Computed values

Within TPSS, Mg6GeO8 (Fm-3m, cubic) is found to have a hole effective mass (harmonic mean over directions) of 1.098 m_e. CaPbCdO2Br2 (Cm, monoclinic) was studied in r2SCAN+rVV10 (remark: doubtful), where its hole effective mass (harmonic mean over directions) equals 1.663 m_e. Within HSE06+D3(BJ), La2Y2TeSe3At4 (Cm, monoclinic) is found to have a hole effective mass (harmonic mean over directions) of 0.457 m_e and a formation energy referenced to the Cm phases of La4TeSe3At4 and Y4TeSe3At4 of 10.23 meV per atom. Within r2SCAN+rVV10, SrSnSO6 (P312, trigonal) is found to have a hole effective mass (harmonic mean over directions) of 4.402 m_e. Sr4BaS5 (I4/mmm, tetragonal) was studied in WC, where its hole effective mass (harmonic mean over directions) equals 0.493 m_e. Within rVV10, Y2O2BrI (P4mm, tetragonal) (remark: doubtful) is found to have a hole effective mass (harmonic mean over directions) of 0.730 m_e. Sr2ZnO2I2 (C2/m, monoclinic) was studied in r2SCAN+D3(BJ)-ATM, where its hole effective mass (harmonic mean over directions) equals 1.366 m_e. Ca2Cd2ZnTe5 (R3m, rhombohedral) was studied in GGA-PBEsol, where its hole effective mass (harmonic mean over directions) equals 0.368 m_e. BaVPO6 (P312, trigonal) was studied in PBEsol+U, where its hole effective mass (harmonic mean over directions) equals 1.363 m_e. PbBe3TeSSe2 (Cm, monoclinic) was studied in WC (remark: doubtful), where its hole effective mass (harmonic mean over directions) equals 0.574 m_e. Within GGA-PBEsol, Ag3AuTe2 (R32) is found to have a hole effective mass (harmonic mean over directions) of 0.641 m_e, a stiffness matrix element C11 of 81.33 GPa, a stiffness matrix element C12 of 65.36 GPa, a stiffness matrix element C13 of 19.63 GPa and a stiffness matrix element C33 of 77.80 GPa. CaY4Se7 (Cm, monoclinic) was studied in r²SCAN, where its hole effective mass (harmonic mean over directions) equals 0.555 m_e, its modulus of rigidity (Hill average) equals 29.01 GPa, its E_VRH equals 75.31 GPa, its Poisson's ratio (Voigt–Reuss–Hill average) equals 0.298 and its longitudinal sound speed in the polycrystalline material equals 4.497 km s⁻¹. CaPdO3 (Cmcm, orthorhombic) was studied in TASK (remark: doubtful), where its hole effective mass (harmonic mean over directions) equals 2.173 m_e. Within r²SCAN, BeCdGe2P4 (I-4, tetragonal) is found to have a hole effective mass (harmonic mean over directions) of 0.247 m_e, a modulus of rigidity (Hill average) of 51.58 GPa, an E_VRH of 127.9 GPa, a stiffness matrix element C11 of 129.8 GPa and a stiffness matrix element C12 of 56.20 GPa. Within LDA, Sr2BaCaMg2P2As2 (Cm) is found to have a hole effective mass (harmonic mean over directions) of 0.484 m_e. Within GGA-PBEsol, GaSiO3 (P-31m, trigonal) is found to have a hole effective mass (harmonic mean over directions) of 0.576 m_e, a modulus of rigidity (Hill average) of 73.94 GPa, an E_VRH of 190.3 GPa, a stiffness matrix element C11 of 349.9 GPa and a stiffness matrix element C12 of 102.7 GPa. Within r²SCAN, PbHg3S2Te2 (Amm2, orthorhombic) is found to have a hole effective mass (harmonic mean over directions) of 0.529 m_e. SiCO4 (P1) was studied in HSE (remark: doubtful), where its hole effective mass (harmonic mean over directions) equals 3.794 m_e. Within r²SCAN, AgAl3As2Te2 (P-4m2) is found to have a hole effective mass (harmonic mean over directions) of 0.655 m_e, a modulus of rigidity (Hill average) of 26.03 GPa, an E_VRH of 68.25 GPa, a stiffness matrix element C11 of 107.3 GPa and a stiffness matrix element C12 of 26.22 GPa. K2HgSiS2Se2 (C2, monoclinic) was studied in r²SCAN, where its hole effective mass (harmonic mean over directions) equals 1.109 m_e. Within r²SCAN, Al3InP2AsSb (P1) is found to have a hole effective mass (harmonic mean over directions) of 0.262 m_e, a highest Gamma-point phonon wavenumber of the calculated cell of 423.5 cm⁻¹ and a formation energy referenced to the I-4 phases of In4P2AsSb and Al4P2AsSb of 3.287 meV per atom. Within r²SCAN, Na3CuAgAuC6 (Cm, monoclinic) is found to have a hole effective mass (harmonic mean over directions) of 1.140 m_e, a highest Gamma-point phonon wavenumber of the calculated cell of 2020 cm⁻¹ and a formation energy referenced to the C2/m phases of Na3Ag2AuC6 and Na3Cu2AuC6 of 0.706 meV per atom. Ga4SiGeS2 (I-4, tetragonal) was studied in r²SCAN (remark: doubtful), where its hole effective mass (harmonic mean over directions) equals 0.384 m_e. Cs3TeO4Cl (P-43m, cubic) was studied in MVS (remark: doubtful), where its hole effective mass (harmonic mean over directions) equals 4.928 m_e.